DFT results

AuScO2 (R-3m) by PBEsol => hole eff. mass (directional harmonic avg.) 0.351 mₑ, Hill shear modulus 43.80 GPa, VRH Young's modulus 119.8 GPa, single-crystal elastic constant C11 210.8 GPa, single-crystal elastic constant C12 76.67 GPa
GaCuBeS3 (Cm) by PBEsol+D3(BJ) (remark: doubtful) => hole eff. mass (directional harmonic avg.) 1.013 mₑ
CAl4Cl6O (R3m) by r2SCAN+D3(BJ) (remark: doubtful) => hole eff. mass (directional harmonic avg.) 1.517 mₑ
ZnCaBaP2 (Cmc21) by AK13 (remark: doubtful) => hole eff. mass (directional harmonic avg.) 0.528 mₑ